Calculated properties

ZnGeN2 (R3m), (11-20) surface, 8.1 Å film / r2SCAN / EA: 4.9 eV